Simulation summary

An O atom (bonded to 1 In, 2 Ga and 1 Zn; 2.73 Å from the defect) at interstitial H (charge -1; as H on metal; nearest metals Ga at 1.6 Å, Zn at 2.4 Å, Ga at 3.3 Å, Zn at 3.4 Å and Zn at 3.5 Å) in amorphous InGaZnO4 of low density (4.75 g/cm³) was studied in HSE06 on r²SCAN geometries (remark: such values missed their lab check; a learned potential made the glass; usually not the lowest form at this charge), where its quadrupole coupling C_Q of ¹⁷O equals 2.66 MHz.